First-principles data

compound	system	method	remark	result
F⁻-induced Si–C bond scission in Si(OH)3–CH3 (low-k SiCOH cluster model) in aqueous solution	no added explicit water, 1 mol L⁻¹ etchant, associative reaction path	ωB97M-V/SMD//B3LYP-D4	this method missed its lab check; with so few waters the separated reactants lie too high, so the etchant seems too reactive	Gibbs free energy of the reactant complex relative to the separated reactants at 25 °C -32.8 kJ mol⁻¹; Gibbs free energy change at 25 °C from the separated reactants to transition state 1 (Si-F bond-forming step) -7.3 kJ mol⁻¹; ΔG(INT) vs. separated reactants (adduct, 25 °C) -25.6 kJ mol⁻¹; Gibbs free energy of TS2 (Si–C bond cleavage with H transfer) relative to the separated reactants at 25 °C 80.0 kJ mol⁻¹; relative Gibbs energy of the post-reaction complex (25 °C, separated reactants as zero) -116.8 kJ mol⁻¹
SiH(OH)2–GeH3 + H2O (aqueous Si–Ge cleavage assisted by NH3, SiGe cluster model)	extra explicit waters: 3, etchant: 1 M, mechanism: associative	r²SCAN-D4/SMD//B3LYP-D4	this method missed its lab check	Gibbs free energy of the reactant complex relative to the separated reactants at 25 °C 2.3 kJ mol⁻¹; Gibbs free energy of the first transition state (Si-O bond formation and H transfer) relative to the separated reactants at 25 °C 44.0 kJ mol⁻¹; Gibbs free energy at 25 °C of adduct intermediate Int1 referenced to the infinitely separated reactants 34.2 kJ mol⁻¹; Gibbs free energy change at 25 °C from the separated reactants to the second intermediate, with the bond broken and a new group bonded to the central atom -13.7 kJ mol⁻¹; free energy of the H-transfer transition state TS3 relative to the isolated reactants at 25 °C -8.5 kJ mol⁻¹; relative Gibbs energy of the post-reaction complex (25 °C, separated reactants as zero) -82.3 kJ mol⁻¹